compound, symmetry, case, functional, remark, result
SrPdAl₆, P4/mmm, (102) facet, RPBE, "on (102), next to Al and Sr", dissociative adsorption barrier of gas-phase H₂ (RPBE) 0.49 eV; E_TS for H₂ dissociation in RPBE 0.49 eV; dissociative chemisorption energy of H₂ with fragments on neighbouring sites at the RPBE level -0.31 eV
GaAs, -, (110) facet, RPBE, "on (110), next to As and Ga", dissociative adsorption barrier of gas-phase H₂ (RPBE) 1.114 eV; E_TS for H₂ dissociation in RPBE 1.11 eV; dissociative chemisorption energy of H₂ with fragments on neighbouring sites at the RPBE level 0.17 eV
SrPdBi₂, P4/nmm, (101) facet, RPBE, "on (101), next to Pd", dissociative adsorption barrier of gas-phase H₂ (RPBE) 0.73 eV; E_TS for H₂ dissociation in RPBE 0.73 eV
LaMg₆Ga₂, P4/mmm, (112) facet, RPBE, "on (112), next to Ga, La and Mg", dissociative adsorption barrier of gas-phase H₂ (RPBE) 0.25 eV; E_TS for H₂ dissociation in RPBE 0.25 eV; dissociative chemisorption energy of H₂ with fragments on neighbouring sites at the RPBE level -0.40 eV
CuRh2O4, I41/amd, (101) surface, RPBE, "on (101), with the saddle 0.40 eV below the gas", dissociative adsorption barrier of gas-phase H₂ (RPBE) 0.00 eV
Ti₂SiC, P6₃/mmc, (10-10) facet, RPBE, "on (10−10), next to Si and Ti", dissociative adsorption barrier of gas-phase H₂ (RPBE) 0.56 eV; dissociation barrier of adsorbed H₂ (RPBE) 0.71 eV; E_TS for H₂ dissociation in RPBE 0.56 eV; dissociative chemisorption energy of H₂ with fragments on neighbouring sites at the RPBE level 0.17 eV
B1 ScN, -, (100) facet, RPBE, "on (100), next to N and Sc", dissociative adsorption barrier of gas-phase H₂ (RPBE) 0.732 eV; E_TS for H₂ dissociation in RPBE 0.73 eV; dissociative chemisorption energy of H₂ with fragments on neighbouring sites at the RPBE level 0.62 eV
Hf₂NiGa₃, Cm, (20-1) facet, RPBE, "on the first side of (20−1), next to Ga and Hf", dissociative adsorption barrier of gas-phase H₂ (RPBE) 0.14 eV; dissociation barrier of adsorbed H₂ (RPBE) 0.36 eV; E_TS for H₂ dissociation in RPBE 0.14 eV; dissociative chemisorption energy of H₂ with fragments on neighbouring sites at the RPBE level -0.27 eV